NiCu3 (I4/mmm); r²SCAN; electronic density of states near the Fermi level (within about 0.4 eV): 0.559 states/eV per atom
MgCr4S8 (R-3m), substitutional titanium on the chromium site (site 2 of 2), substituted fraction x = 1/8; r²SCAN+rVV10; electronic density of states near the Fermi level (within about 0.4 eV): 0.355 states/eV per atom; spin polarization near the Fermi level: 81.13 %; total magnetic moment per cell: 18.03 Bohr magnetons; maximum site-projected spin moment: 2.790 Bohr magnetons
Sr2Au5Al5 (Pmmm), Hg substituting for Al (next to 3 Al and 5 Au), 1 in 10; r²SCAN-L; electronic density of states near the Fermi level (within about 0.4 eV): 0.382 states/eV per atom
BaAu3Si (C2/m), neutral antisite barium on the gold sublattice (8-fold site), cell size N_atoms = 30; HSE06; electronic density of states near the Fermi level (within about 0.4 eV): 0.369 states/eV per atom
LaCu2Sb2S2O4 (Fmmm), substitutional zinc on the copper site, substituted fraction x = 1/6; r²SCAN; electronic density of states near the Fermi level (within about 0.4 eV): 0.285 states/eV per atom
Ge7Si2C3 (Cm), neutral vacancy on the germanium sublattice (site 1 of 7), cell size N_atoms = 36; HSE06; electronic density of states near the Fermi level (within about 0.4 eV): 0.046 states/eV per atom
CuCo2Te4 (I4_1/amd); HISS; electronic density of states near the Fermi level (within about 0.4 eV): 0.232 states/eV per atom
PdRhRu12 (P2/m); WC; electronic density of states near the Fermi level (within about 0.4 eV): 1.103 states/eV per atom
Hf2Ti3Nb3C4 (P3m1), substitutional nitrogen on the carbon site (site 3 of 4), substituted fraction x = 1/16; r²SCAN; electronic density of states near the Fermi level (within about 0.4 eV): 0.637 states/eV per atom
Ti3Ge2 (P4/mbm), neutral vacancy on the titanium sublattice (4-fold site), cell size N_atoms = 30; r²SCAN; electronic density of states near the Fermi level (within about 0.4 eV): 0.739 states/eV per atom
Ni8P (I4/mmm); LDA; electronic density of states near the Fermi level (within about 0.4 eV): 1.431 states/eV per atom; spin polarization near the Fermi level: -22.73 %; maximum site-projected spin moment: 0.285 Bohr magnetons
LuRhSn (P31m), neutral antisite rhodium on the tin sublattice, cell size N_atoms = 27; optB88-vdW; electronic density of states near the Fermi level (within about 0.4 eV): 0.570 states/eV per atom
AgAl (Pmmn), neutral Al vacancy, 32-atom cell; v2-sregTM; electronic density of states near the Fermi level (within about 0.4 eV): 0.273 states/eV per atom
V2CS (R-3m), substitutional phosphorus on the sulfur site, substituted fraction x = 1/7; PBEsol; electronic density of states near the Fermi level (within about 0.4 eV): 0.642 states/eV per atom
kotulskite (PdTe) (P6_3/mmc); r²SCAN; electronic density of states near the Fermi level (within about 0.4 eV): 0.505 states/eV per atom
BaSrMgPd (R3m); LDA; electronic density of states near the Fermi level (within about 0.4 eV): 0.619 states/eV per atom
La8Bi3Te4Se (R-3m), W substituting for Bi, 1 in 6; r²SCAN+SOC; electronic density of states near the Fermi level (within about 0.4 eV): 0.512 states/eV per atom
Rb2NaMgF6 (I4/mmm), substitutional cesium on the rubidium site, substituted fraction x = 1/6; PBEsol; electronic density of states near the Fermi level (within about 0.4 eV): 1.437 states/eV per atom
skutterudite EuFe4Sb12, substitutional chromium on the iron site, substituted fraction x = 1/8; PBEsol (remark: not the ground state; doubtful: the cells may be in different spin or electronic states, so their differences needn't come from the stated change); electronic density of states near the Fermi level (within about 0.4 eV): 0.871 states/eV per atom; spin polarization near the Fermi level: 45.07 %; total magnetic moment per cell: 14.09 Bohr magnetons
Au5Sn (R32), substitutional rhenium on the tin site, substituted fraction x = 1/4; HSE06; electronic density of states near the Fermi level (within about 0.4 eV): 0.335 states/eV per atom
La5CSe4 (I4), neutral hydrogen interstitial, cell size N_atoms = 40; LDA; electronic density of states near the Fermi level (within about 0.4 eV): 0.427 states/eV per atom
HfAgZn (P-62m), neutral Ag vacancy (next to 2 Ag, 3 Hf and 6 Zn), 27-atom cell; r²SCAN; electronic density of states near the Fermi level (within about 0.4 eV): 0.620 states/eV per atom
Ag9Zn2Ga (P4/mmm), substitutional cadmium on the zinc site, substituted fraction x = 1/4; HSE06; electronic density of states near the Fermi level (within about 0.4 eV): 0.251 states/eV per atom
Ru4Co3NiAl8 (I4/mmm); PBEsol; electronic density of states near the Fermi level (within about 0.4 eV): 0.574 states/eV per atom; E_mix (ref. RuCoAl2 and RuNiAl2, both P4/mmm): -5.603 meV per atom
PtZn3 (Pm-3m), neutral oxygen interstitial, cell size N_atoms = 32; r²SCAN (remark: doubtful); electronic density of states near the Fermi level (within about 0.4 eV): 0.235 states/eV per atom
Pt2In3 (P-3m1), substitutional hafnium on the indium site (11-fold site), Hf doping level: 16.7%; r²SCAN; electronic density of states near the Fermi level (within about 0.4 eV): 0.270 states/eV per atom
YNi4As2 (P4_2/mnm); LDA; electronic density of states near the Fermi level (within about 0.4 eV): 0.764 states/eV per atom
Ca2Pt3CuAl4 (C222); HSE06; electronic density of states near the Fermi level (within about 0.4 eV): 0.377 states/eV per atom
HfZr2N (R-3m), C substituting for N, 1 in 7; r²SCAN; electronic density of states near the Fermi level (within about 0.4 eV): 0.878 states/eV per atom
AuNi5Se8 (I-4m2), Te substituting for Se (next to 1 Au and 3 Ni), 1 in 16; PBEsol; electronic density of states near the Fermi level (within about 0.4 eV): 0.620 states/eV per atom
Sr2Cu3Ga4Ge (P-4m2), substitutional indium on the germanium site, substituted fraction x = 1/4; PBEsol; electronic density of states near the Fermi level (within about 0.4 eV): 0.398 states/eV per atom
MgYSn2 (I4/mmm); r²SCAN; electronic density of states near the Fermi level (within about 0.4 eV): 0.449 states/eV per atom